PBE0-D3(BJ)//ωB97X-D3(BJ) run on Ta(N(CH3)2)5(g) + H(g) → Ta(CH3NCH2)(N(CH3)2)4(g) + H2(g) (remark: the same calculation in ωB97M-V missed its lab check on transition metals' reaction enthalpies) finished: ΔH of reaction at 298 K = -65.6 kJ mol⁻¹
PBEsol run on (2×2)-O/Ir(111), 0.25 ML in fcc hollow sites, band of the skeletal bend at C bonded to three C and Ru (the 2nd highest in wavenumber of 4 such; one mode per cell) at the reacting site after the step Ru(EtCp)2 → C14H17Ru* + H* (Ru(EtCp)2 dissociates at a C-H bond of an ethyl's CH3), 1.0 nm² per periodic cell (remark: such values missed their lab check in r2SCAN+rVV10; the product may have lower forms) finished: ω_harm = 639 cm-1
r²SCAN run on amorphous InGaZnO_x (In/Ga/Zn molar ratio 3/2/1), O atom (bonded to 3 In and 1 Ga at 1.86 to 2.38 Å), defect-free, melt-quenched sample 5 (remark: such values missed their lab check; a learned potential made the glass) finished: C_Q (e²qQ/h) of ¹⁷O = 3.65 MHz, η_Q = 0.63
HISS run on H interstitial near where SiO2 meets the (1-100) face of GaN, 0.9 Å into the amorphous SiO2 from interface 2, bonded to 1 O at charge +1, bonded to 1 Si at charge -1, Fermi level at the VBM of GaN, against H2 molecules (remark: one site in one model; not checked against measurements) finished: formation energy of the defect with charge q = +1 = -2.87 eV
PBEsol ΔSCF on r2SCAN+rVV10 geometries run on hydroxylated (001) surface of monoclinic ZrO2 with 7.5 bridging OH groups per nm², C atom (in C9H17N2Zr; bonded to 3 H and N; C-N 1.45 Å; one of 2 alike) of the adsorbed product of the step O-H* + ZrCp(NMe2)3 → O-Zr(C5H5)(NMe2)2* + HNMe2, adsorption density 0.93 nm⁻² (remark: not checked against measurements; the product may have lower forms) finished: C 1s core-level shift (CLS) referenced to C with 3 H and one N as bonded neighbors in an isolated ZrCp(NMe2)3 molecule = -1.05 eV
rev-vdW-DF2 run on Si2H6* → SiH3SiH2* + H* on F-precovered, Si-terminated NbSi2(10-12) (16.3 F/nm²), slab cell with a surface area of 1.53 nm² (remark: this method missed its lab check on clean surfaces' barriers; the surface itself rearranges; it may split as it lands; the layer has a lower arrangement that the search missed; the layer rearranges into a higher form than its reference, and a lower one may exist; may include a further rebuilding of the surface) finished: activation barrier relative to the adsorbed reactant = 1.56 eV
optB86b-vdW on r2SCAN geometries run on niobium mononitride (P-6m2, #187), palladium hopping between interstitial positions (remark: not checked against measurements) finished: barrier to migration parallel to the (001) plane = 1.98 eV, upper limit on the migration energy for diffusion in all three dimensions = 2.50 eV, solution energy at the highest saddle point, relative to bulk Pd = 12.97 eV
HISS run on a Ga vacancy near the interface of Al2O3 on Ga-terminated GaAs(001), 6.1 Å into the GaAs from interface 1, the upper cation-terminated (001) face of GaAs against Al2O3, at a site bonded to 4 As (remark: one site in one model; a metastable level in HSE06; the defect moves or rebonds away from this site; not converged with the cell's size; a broken-symmetry spin state; the same calculation in HSE06 missed its lab check) finished: ε(0/-1) − E_VBM, GaAs = 0.28 eV